DFT results

With MACE-MPA-0+D3(BJ) (machine-learned potential), we obtain for the neutral H interstitial (H$_{i}$) in yttrium scandium gallium nitride (Y$_2$ScGaN$_4$) (C2/m, no. 12) (relative to the pure elements, supercell of 32 atoms) a defect formation enthalpy ΔH$_f$ of -0.1 eV. With r2SCAN+D3(BJ), we obtain for the neutral O interstitial (O$_{i}$) in Hf$_3$V$_2$Se$_9$Te (P3m1, no. 156) (relative to the pure elements, supercell of 45 atoms) (remark: doubtful: it includes the strain energy of another functional's geometry) a defect formation enthalpy ΔH$_f$ of -0.7 eV. With optB88-vdW, we obtain for a neutral Ag-on-In antisite in SrAgIn2 (Cmcm) (32-atom cell, from the pure elements) (remark: doubtful: it includes the strain energy of another functional's geometry) a defect formation enthalpy ΔH$_f$ of 0.3 eV. With DFT-HSE06, we obtain for a neutral F interstitial in MgHgZnSe3 (P3m1) (24-atom cell, from the pure elements) (remark: doubtful: it includes the strain energy of another functional's geometry) a defect formation enthalpy ΔH$_f$ of -2.2 eV. With GAM, we obtain for a neutral vacancy on the Al sublattice (V$_{Al}$) in Pd-Au-Al compound Pd$_5$Au$_2$Al (I4/mmm, no. 139) (relative to the pure elements, supercell of 32 atoms) a defect formation enthalpy ΔH$_f$ of 3.8 eV. Calculations on the neutral B interstitial (B$_{i}$) in La$_8$Si$_5$As (I$\bar{4}$, no. 82) (relative to the pure elements, supercell of 28 atoms) with PET-OMat-S (machine-learned potential) yield a defect formation enthalpy ΔH$_f$ of 0.7 eV. With DFT-HSE06, we obtain for a neutral vacancy on the vanadium sublattice (v$_{V}$) in Ti$_2$V$_2$C$_3$N (R$\bar{3}$m, no. 166) (relative to the pure elements, supercell of 32 atoms) (remark: doubtful: it includes the strain energy of another functional's geometry) a defect formation enthalpy ΔH$_f$ of 5.5 eV. Calculations on the neutral H interstitial (H$_{i}$) in silver indium aluminum selenide (AgIn$_4$AlSe$_8$) (P$\bar{4}$2m, no. 111) (relative to the pure elements, supercell of 28 atoms) with DFT (LDA) (remark: doubtful: it includes the strain energy of another functional's geometry) yield a defect formation enthalpy ΔH$_f$ of 0.6 eV. With rSCAN, we obtain for a neutral S interstitial in MgZn7SSe7 (Cm) (32-atom cell, from the pure elements) (remark: doubtful: it includes the strain energy of another functional's geometry) a defect formation enthalpy ΔH$_f$ of 1.9 eV. With DFT-HSE06, we obtain for a neutral Sn-on-Ga antisite (Sn$_{Ga}$) in Au-In-Ga-Sn compound Au$_3$InGaSn (P2$_1$/m, no. 11) (relative to the pure elements, supercell of 24 atoms) (remark: doubtful: it includes the strain energy of another functional's geometry) a defect formation enthalpy ΔH$_f$ of 0.4 eV. With DFT-PBEsol, we obtain for an Au(Mg) (q = 0) center in Mg3AuN (Pm-3m, #221) (pure-element reservoirs, 40-atom supercell) (remark: doubtful) a defect formation enthalpy ΔH$_f$ of 1.4 eV. Calculations on a neutral vacancy on the Sc sublattice (V$_{Sc}$) (site 2 of 3) in La-Sc-Zn compound LaSc$_3$Zn$_4$ (P4/mmm, no. 123) (relative to the pure elements, supercell of 32 atoms) with DFT-HSE06 (remark: doubtful: it includes the strain energy of another functional's geometry) yield a defect formation enthalpy ΔH$_f$ of 1.7 eV. Calculations on a neutral Ca vacancy (site 1 of 2) in Ca3Pd2As4 (C2/m) (36-atom cell, from the pure elements) with r2SCAN+SOC (remark: doubtful: it includes the strain energy of another functional's geometry) yield a defect formation enthalpy ΔH$_f$ of 3.6 eV. With MACE-MPA-0 (machine-learned potential), we obtain for a neutral vacancy on the Ti sublattice (V$_{Ti}$) in barium aluminum titanium oxide (BaAl$_2$Ti$_2$O$_8$) (P$\bar{3}$, no. 147) (relative to the pure elements, supercell of 26 atoms) a defect formation enthalpy ΔH$_f$ of 15.3 eV. With DFT (LDA), we obtain for a neutral vacancy on the C sublattice (V$_{C}$) in a sheet of CBiO$_3$ (relative to the pure elements, supercell of 40 atoms) a defect formation enthalpy ΔH$_f$ of 8.7 eV. Calculations on a neutral vacancy on the Sc sublattice (V$_{Sc}$) (16-fold site) in Sc-Cu-Zn compound Sc$_3$Cu$_7$Zn$_2$ (C2/m, no. 12) (relative to the pure elements, supercell of 36 atoms) with DFT-PBEsol yield a defect formation enthalpy ΔH$_f$ of 2.4 eV. With DFT-r2SCAN, we obtain for a neutral vacancy on the P sublattice (V$_{P}$) (site 1 of 2) in tantalum tungsten molybdenum phosphide (TaWMo$_4$P$_6$) (P1, no. 1) (relative to the pure elements, supercell of 36 atoms) a defect formation enthalpy ΔH$_f$ of 3.3 eV. With DFT-PBEsol, we obtain for a neutral vacancy on the Se sublattice (V$_{Se}$) in yttrium copper selenide (Y$_2$CuSe) (P2$_1$/m, no. 11) (relative to the pure elements, supercell of 32 atoms) a defect formation enthalpy ΔH$_f$ of 4.2 eV. With r2SCAN+SOC, we obtain for a neutral Sb vacancy (site 8 of 8) in In5Al3Sb8 (Pm) (32-atom cell, from the pure elements) (remark: doubtful: it includes the strain energy of another functional's geometry) a defect formation enthalpy ΔH$_f$ of 2.6 eV. With DFT-r2SCAN, we obtain for a neutral vacancy on the Bi sublattice (V$_{Bi}$) in calcium bismuth antimonide (Ca$_4$Bi$_2$Sb) (I$\bar{4}$2d, no. 122) (relative to the pure elements, supercell of 28 atoms) a defect formation enthalpy ΔH$_f$ of 0.6 eV. With DFT-r2SCAN, we obtain for neutral interstitial Ag (Ag$_{i}$) in Ag-Cu compound Ag$_5$Cu$_2$ (I4/mmm, no. 139) (Ag-rich limit, 35-atom supercell) a defect formation enthalpy ΔH$_f$ of 2.3 eV. Calculations on a neutral vacancy on the Pd sublattice (V$_{Pd}$) (next to 8 Pd, 2 W and 2 Zn) in W-Pd-Zn compound WPd$_6$Zn (P4/mmm, no. 123) (relative to the pure elements, supercell of 32 atoms) with DFT-HSE06 (remark: doubtful: it includes the strain energy of another functional's geometry) yield a defect formation enthalpy ΔH$_f$ of 2.2 eV. With r2SCAN+D3(BJ), we obtain for a neutral S vacancy (site 6 of 7) in Nb2Sn2S7Se (P3m1) (36-atom cell, from the pure elements) a defect formation enthalpy ΔH$_f$ of 2.5 eV. Calculations on a neutral vacancy on the Se sublattice (V$_{Se}$) (site 4 of 7) in Cs$_3$SnPSe$_7$ (P$\bar{1}$, no. 2) (relative to the pure elements, supercell of 24 atoms) with DFT-PBEsol yield a defect formation enthalpy ΔH$_f$ of 0.6 eV.